DFT results

At the r2SCAN level, Ca2 Ga2 Ge1 (C2/m) shows a density of states at the Fermi level of 0.27 per eV per atom. At the r2SCAN level, B6 Fe21 Ti2 (Fm-3m) shows a density of states at the Fermi level of 0.63 per eV per atom. According to r2SCAN, Bi4 Pd15 Sb1 (P4/mmm) has a density of states at the Fermi level of 0.92 per eV per atom. At the r2SCAN level, Ag4 Ga4 Mg3 (C2/m) shows a density of states at the Fermi level of 0.31 per eV per atom. At the r2SCAN level, Al2 Au1 Ni3 (P4/mmm) shows a density of states at the Fermi level of 0.48 per eV per atom. At the r2SCAN level, Y5BSe4 (I4/m) shows a density of states at the Fermi level of 0.30 per eV per atom. At the r2SCAN level, Ca1 Ga3 La2 Rh4 (P-4m2) shows a density of states at the Fermi level of 0.46 per eV per atom. According to r2SCAN, Hf1 Mg1 Pd1 (P4/nmm) has a density of states at the Fermi level of 0.52 per eV per atom.